DFT results

Calculations on O₄SiSn (I4₁/a) with DFT (LDA) yield a theoretical minimum direct band gap of 1.690 eV.